DFT results

* gallium orthoniobate (GaNbO<sub>4</sub>) (P2<sub>1</sub>2<sub>1</sub>2): LDA directionally averaged hole effective mass (harmonic mean) 1.673 m_e
* ZnHgMg<sub>2</sub>Se<sub>4</sub> (Pmm2): mBEEF electron band mass 0.17 m_e
* ZnSn<sub>3</sub>O<sub>4</sub> (Amm2), -3% biaxial strain in the (001) plane: mBJ calculated E<sub>g</sub> (direct) 2.603 eV
* ZrSi<sub>5</sub>C<sub>6</sub> (R3): GFN1-xTB (tight binding) (remark: doubtful) directionally averaged hole effective mass (harmonic mean) 3.582 m_e
* Mo<sub>3</sub>AsP<sub>2</sub> (P-62c): PET-OMat-S (machine-learned potential) v<sub>t</sub> (polycrystal) 4.097 km s⁻¹, θ<sub>D</sub> from the mean sound velocity 546.7 K
* Rb<sub>2</sub>K<sub>2</sub>CsF<sub>5</sub> (C2/m): GGA-PBEsol lowest zone-centre optic mode frequency (negative when imaginary) 47.21 cm-1, average high-frequency dielectric constant 2.175, direction-averaged n(0) 1.475
* Ag<sub>2</sub>BaCl<sub>8</sub> (I422): GGA-PBEsol enthalpy of formation -0.92 eV per atom
* RaB2H6 (R3m): r²SCAN lattice constant a 5.087 Å, unit-cell parameter c 14.41 Å, D<sub>calc</sub> 3.912 g/cm^3, average nearest-neighbor distance 1.414 Å
* ZnNiRhCa<sub>2</sub> (Imm2), at 3 GPa: r2SCAN+rVV10 DOS near E<sub>F</sub> (about ±0.2 eV) 0.403 states/eV per atom
* B1 zinc monoxide, +1.5% biaxial strain in the (110) plane: r²SCAN D<sub>calc</sub> 6.787 g/cm^3, average nearest-neighbor distance 2.142 Å, smallest first-neighbour distance of oxygen 2.142 Å, maximum first-shell bond length around oxygen 2.171 Å, ε<sub>zz</sub> (z normal to the (110) plane) -1.294 % [measured: unstrained ZnO (rock salt, Fm-3m): density 6.91 g/cm³]
* Li<sub>2</sub>NaSb (R3m): MACE-MPA-0 (machine-learned potential) enthalpy of formation -0.51 eV per atom
* InCl2Br (C2/m), +4.5% shear strain between [010] and [001]: HSE06+D3 lowest zone-centre optic mode frequency (negative when imaginary) 54.85 cm-1